First-principles data

orthorhombic Fe3Ni5Pt8 (space group Amm2, #38) by PET-OMat-S (machine-learned potential) → formation energy -0.2 eV atom⁻¹
SnSiO4 (space group C2) by PW91 (remark: doubtful: it includes the strain energy of another functional's geometry) → formation energy -2.0 eV atom⁻¹
rhombohedral Hf2ZrCN (space group R3m, #160) by WC (remark: doubtful: it includes the strain energy of another functional's geometry) → formation energy -1.2 eV atom⁻¹
trigonal ordered Al0.5In0.5As (space group P3m1, #156) by MACE-MPA-0 (machine-learned potential) → formation energy -0.1 eV atom⁻¹